DFT (r2SCAN) predicts that N at the Σ19 (116)[1-10] symmetric tilt grain boundary in bcc Mo (interstitial, 3.27 solute atoms per nm²) has a d_min(N-Mo) of 2.14 angstrom, a Bader charge of the N solute of -1.52 e and a Δδn (normal expansion, relative to clean GB) of 0.02 angstrom.